DFT results

monoclinic uranyl pyrovanadate (P2$_1$/c), (110)-oriented surface by DFT-r2SCAN (remark: may be polar) -> surface formation energy 0.44 J m⁻²
cubic PdSbTe (P2$_1$3), (201)-oriented surface by DFT-r2SCAN -> surface formation energy 0.60 J m⁻²
tetragonal Ti$_2$WGa (P4/mmm), (103)-oriented surface by DFT-r2SCAN -> surface formation energy 2.42 J m⁻²
rhombohedral Li$_3$Ag$_3$Sn (R3m), (10-14)-oriented surface by r²SCAN+rVV10 -> surface formation energy 0.90 J m⁻²